r²SCAN gives Li2CdZnF6 in R-3 a theoretical energy gap of 4.6 eV. r2SCAN+rVV10 gives CsPbBr3 in P4/mbm, #127 a theoretical energy gap of 2.1 eV. HSE predicts that KBaCoH6 in F-43m has a theoretical energy gap of 4.3 eV. rev-vdW-DF2 gives K2PdH4 in I4/mmm, #139 a theoretical energy gap of 2.6 eV. HSE predicts that Ra2SrI6 in P-62m, #189 has a theoretical energy gap of 3.8 eV. r2SCAN+rVV10 predicts that Cs2Te5 in Cmcm, #63 has a theoretical energy gap of 0.5 eV. HSE predicts that KCdSb in P4/nmm has a theoretical energy gap of 0.4 eV. HSE gives KGeAs in R3m, #160 a theoretical energy gap of 1.1 eV. HSE predicts that imiterite Ag2HgS2 has a theoretical energy gap of 1.4 eV. HSE gives SrCu2O2 in I4_1/amd, #141 a theoretical energy gap of 3.2 eV. In the lab, it shows an optical gap of 3.3 eV (tetragonal, direct, approximate). HSE gives RaGaReN4 in I-4, #82 a theoretical energy gap of 3.1 eV. r2SCAN+rVV10 gives TlSnCl3 in Cc, #9 a theoretical energy gap of 2.5 eV. HSE predicts that RbAgTe in P6_3/mmc, #194 has a theoretical energy gap of 1.4 eV. DD-RSH-CAM predicts that rock-salt NaH has a theoretical energy gap of 6.6 eV. r2SCAN+rVV10 gives Y2C electride in R-3m, #166 a theoretical energy gap of 0.0 eV. In experiments on it, the band gap is 0 eV (metallic, no gap). DD-r2SCANH with spin-orbit coupling gives CsAlO2 in Fd-3m a theoretical energy gap of 8.0 eV.